{"compound": "perovskite BaTiO3 with 1 Al for Ti and 1 F for O in 8 formula units", "system": "lowest arrangement found, stress-free, space group Cm, pseudocubic axes a ≤ b ≤ c", "method": "LDA", "remark": "the same calculation in r2SCAN+rVV10 missed its lab check; the cell is polar, so this may be a frozen ferroelectric's response", "a-axis soft-mode frequency [cm-1]": 33, "soft-mode frequency (E ∥ b) [cm-1]": 33, "soft-mode wavenumber along c [cm-1]": 173, "relative contribution of the soft mode to the lattice dielectric constant along a": 0.65, "soft-mode share of the b-axis lattice permittivity": 0.65, "ratio of the soft-mode dielectric strength to the ionic permittivity along c": 0.30}
{"compound": "(Sc, Nb) co-doped SrTiO3 perovskite (1 Sc and 1 Nb on Ti sites per 4 f.u.)", "system": "lowest-energy config. found, stress = 0, SG P1, pseudocubic a ≤ b ≤ c", "method": "LDA", "remark": "the same calculation in r2SCAN+rVV10 missed its lab check; functionals disagree on how polar it is; the cell is polar, so this may be a frozen ferroelectric's response; omits the quantum motion that keeps real SrTiO3 non-polar", "a-axis soft-mode frequency [cm-1]": 63, "soft-mode frequency (E ∥ b) [cm-1]": 31, "soft-mode wavenumber along c [cm-1]": 104, "relative contribution of the soft mode to the lattice dielectric constant along a": 0.83, "soft-mode share of the b-axis lattice permittivity": 0.24, "ratio of the soft-mode dielectric strength to the ionic permittivity along c": 0.26}
{"compound": "SrSnO3 (perovskite)", "system": "(001)-oriented film under +1% biaxial strain, Pnma phase, pseudocubic axes with a ≤ b", "method": "r2SCAN+rVV10", "remark": "this method missed its lab check; r2SCAN+rVV10 missed a lab check of how strain shifts anatase's soft mode", "a-axis soft-mode frequency [cm-1]": 145, "soft-mode frequency (E ∥ b) [cm-1]": 145, "soft-mode wavenumber along c [cm-1]": 144, "relative contribution of the soft mode to the lattice dielectric constant along a": 0.19, "soft-mode share of the b-axis lattice permittivity": 0.19, "ratio of the soft-mode dielectric strength to the ionic permittivity along c": 0.35}
{"compound": "tin-alloyed rutile TiO2 containing 1 Sn in place of Ti per 8 formula units", "system": "(101) film coherently strained to MoO2, space group P1, axes of the ideal rutile cell", "method": "r2SCAN+rVV10", "remark": "this method missed its lab check; for one orientation of the dopants; the cell is polar, so this may be a frozen ferroelectric's response; r2SCAN+rVV10 missed a lab check of how strain shifts anatase's soft mode; undoped rutile TiO2 comes out much too soft", "a-axis soft-mode frequency [cm-1]": 65, "soft-mode frequency (E ∥ b) [cm-1]": 65, "soft-mode wavenumber along c [cm-1]": 102, "relative contribution of the soft mode to the lattice dielectric constant along a": 0.35, "soft-mode share of the b-axis lattice permittivity": 0.27, "ratio of the soft-mode dielectric strength to the ionic permittivity along c": 0.49}
{"compound": "perovskite SrTiO3 with 1 substitutional Mg_Ti and 1 V_O in 8 formula units", "system": "lowest-energy config. found, stress = 0, SG P1, pseudocubic a ≤ b ≤ c", "method": "r2SCAN+rVV10", "remark": "this method missed its lab check; the cell is polar, so this may be a frozen ferroelectric's response; its symmetry isn't settled; omits the quantum motion that keeps real SrTiO3 non-polar", "a-axis soft-mode frequency [cm-1]": 91, "soft-mode frequency (E ∥ b) [cm-1]": 70, "soft-mode wavenumber along c [cm-1]": 16, "relative contribution of the soft mode to the lattice dielectric constant along a": 0.63, "soft-mode share of the b-axis lattice permittivity": 0.24, "ratio of the soft-mode dielectric strength to the ionic permittivity along c": 0.40}
{"compound": "TiO2 in the rutile structure", "system": "(100) film strained 25% of the way to the lattice of SnO2, space group Pnn2, the ideal rutile cell's axes", "method": "PBEsol", "remark": "the same calculation in r2SCAN+rVV10 missed its lab check; functionals disagree on how polar it is; the cell is polar, so this may be a frozen ferroelectric's response; r2SCAN+rVV10 missed a lab check of how strain shifts anatase's soft mode; undoped rutile TiO2 comes out much too soft", "a-axis soft-mode frequency [cm-1]": 142, "soft-mode frequency (E ∥ b) [cm-1]": 129, "soft-mode wavenumber along c [cm-1]": 170, "relative contribution of the soft mode to the lattice dielectric constant along a": 0.97, "soft-mode share of the b-axis lattice permittivity": 0.98, "ratio of the soft-mode dielectric strength to the ionic permittivity along c": 0.98}
{"compound": "anatase TiO2 with 1 Pb for Ti and 2 Ta for Ti in 8 formula units", "system": "lowest arrangement found, stress-free, space group P2, the ideal anatase cell's axes a ≤ b", "method": "PBEsol", "remark": "the same calculation in r2SCAN+rVV10 missed its lab check; functionals disagree on how polar it is", "a-axis soft-mode frequency [cm-1]": 106, "soft-mode frequency (E ∥ b) [cm-1]": 106, "soft-mode wavenumber along c [cm-1]": 246, "relative contribution of the soft mode to the lattice dielectric constant along a": 0.13, "soft-mode share of the b-axis lattice permittivity": 0.13, "ratio of the soft-mode dielectric strength to the ionic permittivity along c": 0.29}
{"compound": "perovskite-type SrTiO3 in which magnesium replaces 1 of the strontium atoms in 8 formula units", "system": "stress-free, space group Amm2, pseudocubic axes a ≤ b ≤ c", "method": "r2SCAN+rVV10", "remark": "this method missed its lab check; the cell is polar, so this may be a frozen ferroelectric's response; omits the quantum motion that keeps real SrTiO3 non-polar", "a-axis soft-mode frequency [cm-1]": 91, "soft-mode frequency (E ∥ b) [cm-1]": 160, "soft-mode wavenumber along c [cm-1]": 160, "relative contribution of the soft mode to the lattice dielectric constant along a": 0.33, "soft-mode share of the b-axis lattice permittivity": 0.12, "ratio of the soft-mode dielectric strength to the ionic permittivity along c": 0.12}
{"compound": "BaTiO3 (perovskite)", "system": "pseudomorphic (111) layer, equibiaxial strain -2%, crystal symmetry R3m, pseudocubic axis convention a ≤ b ≤ c", "method": "r2SCAN+rVV10", "remark": "this method missed its lab check; the cell is polar, so this may be a frozen ferroelectric's response; r2SCAN+rVV10 missed a lab check of how strain shifts anatase's soft mode", "a-axis soft-mode frequency [cm-1]": 192, "soft-mode frequency (E ∥ b) [cm-1]": 192, "soft-mode wavenumber along c [cm-1]": 192, "relative contribution of the soft mode to the lattice dielectric constant along a": 0.15, "soft-mode share of the b-axis lattice permittivity": 0.15, "ratio of the soft-mode dielectric strength to the ionic permittivity along c": 0.61}
{"compound": "Zr-doped anatase TiO2 (1 Zr replacing Ti per 8 f.u.)", "system": "(101) film at -2% biaxial strain, space group Cm, the ideal anatase cell's axes", "method": "LDA", "remark": "the same calculation in r2SCAN+rVV10 missed its lab check; r2SCAN+rVV10 missed a lab check of how strain shifts anatase's soft mode", "a-axis soft-mode frequency [cm-1]": 105, "soft-mode frequency (E ∥ b) [cm-1]": 269, "soft-mode wavenumber along c [cm-1]": 312, "relative contribution of the soft mode to the lattice dielectric constant along a": 0.12, "soft-mode share of the b-axis lattice permittivity": 0.48, "ratio of the soft-mode dielectric strength to the ionic permittivity along c": 0.23}
{"compound": "perovskite CaTiO3", "system": "(111) film at +2% biaxial strain, space group Pc, pseudocubic axes a ≤ b ≤ c", "method": "LDA", "remark": "the same calculation in r2SCAN+rVV10 missed its lab check; the cell is polar, so this may be a frozen ferroelectric's response; r2SCAN+rVV10 missed a lab check of how strain shifts anatase's soft mode", "a-axis soft-mode frequency [cm-1]": 88, "soft-mode frequency (E ∥ b) [cm-1]": 88, "soft-mode wavenumber along c [cm-1]": 88, "relative contribution of the soft mode to the lattice dielectric constant along a": 0.25, "soft-mode share of the b-axis lattice permittivity": 0.25, "ratio of the soft-mode dielectric strength to the ionic permittivity along c": 0.38}
{"compound": "perovskite SrTiO3 with 2 Nd for Sr and 1 Sr vacancy in 4 formula units", "system": "lowest arrangement found, stress-free, space group Cm, pseudocubic axes a ≤ b ≤ c", "method": "PBEsol", "remark": "the same calculation in r2SCAN+rVV10 missed its lab check; the cell is polar, so this may be a frozen ferroelectric's response; omits the quantum motion that keeps real SrTiO3 non-polar", "a-axis soft-mode frequency [cm-1]": 49, "soft-mode frequency (E ∥ b) [cm-1]": 131, "soft-mode wavenumber along c [cm-1]": 71, "relative contribution of the soft mode to the lattice dielectric constant along a": 0.86, "soft-mode share of the b-axis lattice permittivity": 0.29, "ratio of the soft-mode dielectric strength to the ionic permittivity along c": 0.27}